Within one-shot HSE06 on r2SCAN+rVV10 orbitals and geometries, a free-standing (101) slab of tetragonal (P42/nmc) Hf<sub>0.5</sub>Zr<sub>0.5</sub>O<sub>2</sub> with 6 cation layers (indexed on a 3.6 × 3.6 × 5.2 Å cell, Hf and Zr in alternate planes, with 2 H2O taken up on each face, doped with 2 Gd for Hf and 1 O vacancy per 45 Å² cell, dopants in the outermost cation layer at the face with the higher vacuum level before doping) (remark: the same calculation in r2SCAN+rVV10 missed its lab check) is found to have a dopant segregation energy relative to the middle of the slab (negative = favorable) of -0.322 eV per Gd.